When interstitial C near the interface of SiO2 on the polar faces of 4H-SiC (model 3) (5.0 Å into the amorphous SiO2 from interface 2, the C face, (000-1), of 4H-SiC against SiO2, bonded to 1 O + 1 Si at charge +2, bonded to 1 O + 2 Si at charge -2) is calculated with HSE06 (remark: one site in one model; a metastable level; includes a wider rearrangement of the stack; this method missed its lab check), the vertical +1-to-0 level measured from the valence band maximum of 4H-SiC is 1.31 eV, the relaxation energy after the vertical transition from charge +1 to 0 is 1.22 eV and the configuration-coordinate difference ΔQ between the +1 and 0 charge states is 1.8 amu^½ Å.